DFT results

Sr4CuFe3O12 (Im-3m) / r2SCAN+U / ΔEf: -2.08 eV atom⁻¹
Cs2AsTe3 (P21/c) / r2SCAN+rVV10 / avg. Bader charge (Cs): 0.77 e / avg. Bader charge (As): -0.05 e / avg. Bader charge (Te): -0.50 e
Co1 Fe1 Mn2 N4 (I-4, No. 82) / r²SCAN / Co magnetic moment: 2.13 μB / Fe magnetic moment: 3.12 μB / N magnetic moment: 0.18 μB
Ru2 Ti3 Zn1 (P4/mmm, No. 123) / r²SCAN / lightness (L*): 79 / color coordinate a*: 2 / b* coordinate in CIELAB colour space: 2 / chroma (C*ab): 3
UAu2In (Fm-3m) / r²SCAN / largest on-site spin moment (sphere-integrated): 2.48 μB
Ge1 Rb4 Se4 (P4_2/nmc, No. 137) / r2SCAN+rVV10 shifted to the HSE06 gap / refractive index extrapolated to infinite wavelength: 1.98 / high-frequency relative permittivity: 3.93 / optical constant n at 589 nm: 2.08 / zero-frequency electronic birefringence Δn(0): 0.020 / optical birefringence at 589 nm: 0.023 / Abbe's number: 12
Al1 Au1 Pd5 (P4/mmm, No. 123) / r²SCAN / ⟨ε2^inter⟩ (800–2500 nm): 27
Al1 Au3 Y1 (P2_1/m, No. 11) / r²SCAN / ρ × λ (worst axis): 26.4 ×10⁻¹⁶ Ω m²